First-principles data

When ScPdZnSn (space group #216) is calculated with LDA, the density of states within about 0.2 eV of the Fermi level is 0.444 states/eV per atom and the mean Fermi velocity is 6.345 10⁵ m/s.
When WNbRuNi (space group #47) is calculated with r²SCAN, the density of states within about 0.2 eV of the Fermi level is 0.705 states/eV per atom, the mean Fermi velocity is 5.104 10⁵ m/s, the Drude plasma energy (mean over directions) is 6.658 eV and the resistivity times mean free path, ρλ (mean over directions) is 7.026 10⁻¹⁶ Ω m².
When PrPt5 (space group #191) is calculated with PBEsol+SOC, the density of states within about 0.2 eV of the Fermi level is 1.997 states/eV per atom, the largest spin moment on one atom is 1.813 μB and the largest orbital moment on one atom, in size is 1.911 μB.
We ran mBEEF on WRhAl (space group #151) and found that its density of states within about 0.2 eV of the Fermi level is 0.562 states/eV per atom.
When FeCo2PdN (space group #123) ([110]–[001] shear strain: +2.25%) is calculated with optB86b-vdW, the density of states within about 0.2 eV of the Fermi level is 0.948 states/eV per atom, the spin polarisation near the Fermi level is -60.40 %, the largest spin moment on one atom is 2.644 μB, the energy relative to the unstrained cell is 1.403 meV/atom and the shear stress is 1.824 GPa.
When NiSn (space group #194) is calculated with HSE06, the density of states within about 0.2 eV of the Fermi level is 0.391 states/eV per atom and the mean Fermi velocity is 9.514 10⁵ m/s.
When γ''-NbNi3 (space group I4/mmm) (+1% uniaxial strain along [110]) is calculated with r²SCAN, the density of states within about 0.2 eV of the Fermi level is 0.400 states/eV per atom, the mean Fermi velocity is 4.190 10⁵ m/s, the energy relative to the unstrained cell is 0.996 meV/atom and the uniaxial stress, positive in tension is 2.608 GPa.
When Ir3Ga2Al (space group #123) is calculated with optB88-vdW, the density of states within about 0.2 eV of the Fermi level is 0.368 states/eV per atom.